With DFT (r2SCAN), we obtain for MoRuIrSi<sub>3</sub> (molybdenum ruthenium iridium silicide) [Pmm2, orthorhombic] a cell length a of 4.075 Å, a lattice constant b of 4.020 Å, a length of lattice vector c of 5.784 Å, a density ρ of 8.298 g/cc, an average nearest-neighbor distance ⟨d<sub>NN</sub>⟩ of 2.475 Å and an average distance from Ir to its 8 nearest neighbors of 2.497 Å.
Calculations on the Sc-Co-Ni-Zn compound Sc<sub>6</sub>CoNi<sub>3</sub>Zn<sub>2</sub> [I4mm, tetragonal] with DFT (r2SCAN) yield a cell length a of 4.504 Å, a length of lattice vector c of 19.39 Å, a density ρ of 5.366 g/cc, an average nearest-neighbor distance ⟨d<sub>NN</sub>⟩ of 2.743 Å, a shortest Zn–X distance (X in the first shell) of 2.854 Å and a distance from zinc to the furthest atom in its first coordination sphere of 3.317 Å.